Bi₅SbTe₄S₅ in Cm by r2SCAN+D3(BJ) → energy of mixing from Bi5SbTe9 and Bi5SbS9 in the Cm structure 23.42 meV/atom